Simulation summary

| compound | space group | system | functional | result |
|---|---|---|---|---|
| C15 CaIr2 | Fd-3m | neutral Ir on the Ca site (Ir_Ca), periodic cell with 24 atoms | r2SCAN meta-GGA | density of states N(E) averaged over approximately EF ± 0.4 eV 0.856 states/eV per atom |
| ilmenite TiFeO3 | - | substitutional Ru on the Fe site (Ru_Fe), 1/8 substitution | GGA-PBEsol | density of states N(E) averaged over approximately EF ± 0.4 eV 0.342 states/eV per atom; spin polarization around the Fermi energy -95.12 %; total magnetization of the cell 28 μ_B; largest local magnetic moment (spin contribution) 3.309 μ_B |
| ZrMoS4 | P-6m2 | neutral vacant S site (Va_S) (next to 3 Mo), periodic cell with 54 atoms | r2SCAN+D3(BJ) | density of states N(E) averaged over approximately EF ± 0.4 eV 0.229 states/eV per atom |
| ZrNbN2 | P-6m2 | C substituting for N, 1 in 18 | r2SCAN meta-GGA | density of states N(E) averaged over approximately EF ± 0.4 eV 0.381 states/eV per atom |
| Nb2Mo4IrPt | Pm | neutral Mo on the Nb site (Mo_Nb) (site 2 of 2), periodic cell with 32 atoms | r2SCAN+D3(BJ) | density of states N(E) averaged over approximately EF ± 0.4 eV 0.971 states/eV per atom |
| Pt2S2SeTe | Pm | I substituting for Te, 1 in 4 | PBE+D3(BJ) | density of states N(E) averaged over approximately EF ± 0.4 eV 0.302 states/eV per atom |
| AlB2-type YB2 | - | - | vdW-DF-C09 | density of states N(E) averaged over approximately EF ± 0.4 eV 0.344 states/eV per atom |
| Si4CGe3 | P1 | N substituting for C, 1 in 4 | GFN1-xTB (tight binding) | density of states N(E) averaged over approximately EF ± 0.4 eV 0.149 states/eV per atom |
| Ca2Pd3Ge | R-3m | - | r2SCAN meta-GGA | density of states N(E) averaged over approximately EF ± 0.4 eV 0.334 states/eV per atom |
| RuIr | P-6m2 | - | GGA-PBEsol | density of states N(E) averaged over approximately EF ± 0.4 eV 0.947 states/eV per atom |
| LaAuAl3 | I4mm | - | revPBE | density of states N(E) averaged over approximately EF ± 0.4 eV 0.284 states/eV per atom |
| MoReS4 | - | Bi substituting for Re in a sheet, under +1.6% of biaxial strain in its plane, 25% Bi | revPBE | density of states N(E) averaged over approximately EF ± 0.4 eV 0.169 states/eV per atom |